DFT results

1. isolated slab with 8 metal-atom layers built from bulk P42/nmc ZrO₂ in the (112) orientation, (a, b, c) = (3.6, 3.6, 5.2) Å for indexing, 2:1 F-for-O exchange on both faces, 1 O replaced per face per 37 Å² cell: HSE06 on r2SCAN+rVV10 geometries (remark: not checked against measurements; the bare film is only metastable; it may have no barrier to the lower form; only metastable) total-energy change per oxygen atom of the bare film replaced by 2 F, with uptake of HF and release of H₂O (exothermic if negative) -3.028 eV, change in ionization potential relative to the bare film (from the bulk VBM, averaged over both surfaces) 1.81 eV